Computed values

At the DFT-LDA level, the (100) surface of Ba2AgO4 (I4/mmm) (10.3 Å film) shows a workfunction of 4.65 eV. According to BEEF-vdW, the (100) surface of LaSnSe (P4/nmm) (16.7 Å film) has a workfunction of 3.91 eV.